formula; system; theory; remark; result
oxygen vacancy in amorphous In–Ga–Zn–O (In:Ga:Zn = 2:1:2); model 1 (161 atoms/cell); HISS; "a learned potential made the glass; not checked against measurements; corrected for the glass's own relaxation"; long-range migration barrier from the lowest-energy site, charge state +2 1.49 eV
(110)-oriented MgF2 surface; top Mg atom (originally bonded to 5 F) carrying 1 CO, 1.58 nm² surface cell; r2SCAN+rVV10; -; "atomic charge of Mg from Bader analysis 1.79 e; total net charge on the ligands (Bader) 0.02 e; outward movement of the Mg atom 0.08 Å; smallest bond length linking the magnesium atom to the surface 1.96 Å; number of remaining Mg–surface bonds 5"
the gas-phase dissociation InF3(SMe2)⁺ (in loosely held pieces) → InF2(SMe2)⁺ + F; -; ωB97M-V//ωB97X-D3(BJ); not checked against measurements; fragmentation energy at 0 K 2.57 eV
Ti(CH3CH(CH3)O)(NH2) adsorbed on N/Ti-terminated TiN(100); -; rev-vdW-DF2; -; "net charge of the adsorbed species by Bader analysis -0.06 e; work function shift on adsorption at 1 adsorbate per 1.07 nm² -0.36 eV; wavenumber of the stiffest harmonic adsorbate mode 3437 cm-1"
cleavage of the Si–O bond in Si(CH3)2F-OSiH3, a molecular model of low-k organosilicate glass, by the OH⁻ ion in water; 3 extra explicit H2O, [etchant] = 1 M, associative pathway; r2SCAN-D4/SMD//B3LYP-D4; this method missed its lab check; "complexation free energy at 25 °C (reactant complex minus separated reactants) 35.8 kJ mol⁻¹; G_rel of the 1st TS (forming Si–O bond, 25 °C, zero at separated reactants) 46.5 kJ mol⁻¹; relative Gibbs energy of the intermediate adduct (25 °C, separated reactants taken as zero) 23.9 kJ mol⁻¹; free energy of the second transition state (Si–O bond breaking) relative to the isolated reactants at 25 °C 29.7 kJ mol⁻¹; G(product complex) − G(separated reactants) at 25 °C -10.6 kJ mol⁻¹"
wurtzite-type AlN with scandium substituted on 16.7% of the cation sites; (0001) film, -2% biaxial strain, one Al40Sc8N48 SQS; r2SCAN; not checked against measurements; stiffened longitudinal acoustic velocity along c 10.34 km s⁻¹
NiAl(110) bearing 1.1 Cl per nm² on the terrace; etch step *NiCl + *Cl → NiCl2(g) (the Ni is an adatom, and takes Cl from the terrace), 0.92 nm² surface cell; rev-vdW-DF2//r2SCAN+rVV10; "not checked against measurements; a structure isn't fully relaxed; the open-shell product is less sure"; product desorption energy 2.96 eV
a-In–Ga–Zn–O with cation ratio In:Ga:Zn = 1:1:2; "O atom (bonded to 2 In and 2 Zn; 2.70 Å from the defect) at an O vacancy holding one H (charge +1; as H on metal; the missing O was bonded to 3 In and 1 Zn; nearest metals Zn at 1.9 Å, In at 2.2 Å, In at 2.3 Å, In at 2.7 Å and Zn at 3.6 Å)"; HSE06 on r2SCAN geometries; "such values missed their lab check; a learned potential made the glass; includes a lasting rearrangement of the glass"; ¹⁷O quadrupolar coupling constant C_Q 1.94 MHz
free-standing h-BN monolayer with one hexagonal ring removed and its 6 rim atoms each terminated with one H, plus one Co adatom; -; RPBE on r2SCAN+rVV10 geometries; the same calculation in r2SCAN+rVV10 missed its lab check; "−ΔE_ads at the most stable site, relative to the free atom 0.27 eV; transition-state energy relative to the isolated atom, for passage through the sheet -0.14 eV; energy change from an adatom on the pristine sheet to the most stable site -0.26 eV; energy of the penetration transition state referenced to the adatom on the pristine sheet -0.14 eV"
rocksalt-structured Al0.75Sc0.25N with substitutional Y at a cation fraction of 12.5%; 0 GPa, Al30Sc12Y6N48 quasirandom supercell, single configuration; HSE06 on r2SCAN+rVV10 geometries; the same calculation in r2SCAN+rVV10 missed its lab check; ΔE relative to wurtzite 188.3 meV per formula unit
a-In–Ga–Zn–O with cation ratio In:Ga:Zn = 1:3:2; "Ga atom (with a share of the trapped electrons; neighbours O at 1.86, 1.87 and 1.89 Å; nearest metal Ga at 2.40 Å; 2.95 Å from the defect) at interstitial H (charge -1; as a hydroxyl; nearest metals Zn at 2.6 Å, In at 2.6 Å, In at 2.7 Å, Ga at 3.0 Å and Ga at 3.1 Å)"; r2SCAN; "a learned potential made the glass; metals trap two of the electrons, and in HSE06 such forms are almost never as stable as charge +1"; Δn_s in the atomic sphere relative to the same atom without the defect 0.10
Si(CH3)2(N(CH3)2) on Mo(110); -; rev-vdW-DF2; -; "nearest surface Mo distance from adsorbate N 2.29 Å; nearest surface Mo distance from adsorbate Si 2.58 Å; nearest surface Mo distance from adsorbate C 2.69 Å; d_max(C-N) within the adsorbate 1.48 Å; adsorbate N–Si bond length 1.86 Å; d_max(Si-C) within the adsorbate 1.92 Å"